First-principles data

Task: estimate the r2SCAN+rVV10 result for R-stacked bilayer MoSe2 sliding from the AbA BcB to the AbA CaC configuration (under a vertical pressure of 4 GPa, sites lettered from the bottom, anions in capitals) (remark: not checked against measurements).
Answer: 2D elastic stiffness constant C11 of the monolayer 121.0 N/m and 2D elastic stiffness constant C12 of the monolayer 28.0 N/m

Task: estimate the LDA result for a bilayer of MoSSe (Se-Mo-S from the bottom) on MoSSe (S-Mo-Se from the bottom) sliding from AbA BcB to AbA CaC stacking (sites lettered from the bottom, anions in capitals) (remark: not checked against measurements).
Answer: 2D elastic stiffness constant C11 of the monolayer 135.2 N/m and 2D elastic stiffness constant C12 of the monolayer 29.4 N/m

Task: estimate the LDA result for R-type (parallel) bilayer InSe sliding from the AbbA BccB state to the AbbA CaaC state (at +2% biaxial strain, sites lettered from the bottom, anions in capitals) (remark: not checked against measurements).
Answer: 2D elastic stiffness constant C11 of the monolayer 51.1 N/m and 2D elastic stiffness constant C12 of the monolayer 12.4 N/m

Task: estimate the LDA result for antiparallel bilayer PtS2 sliding from AbC AcB to AbC BaC stacking (at +2% biaxial strain, sites lettered from the bottom, anions in capitals) (remark: not checked against measurements).
Answer: 2D elastic stiffness constant C11 of the monolayer 86.0 N/m and 2D elastic stiffness constant C12 of the monolayer 19.0 N/m

Task: estimate the LDA result for bilayer α-In2Se3 with oppositely polarized layers (tetrahedral sides outward) sliding from AbBcA BaCcB into AbBcA CbAaC registry (under a vertical pressure of 0.5 GPa, sites lettered from the bottom, anions in capitals) (remark: not checked against measurements).
Answer: 2D elastic stiffness constant C11 of the monolayer 71.7 N/m and 2D elastic stiffness constant C12 of the monolayer 30.3 N/m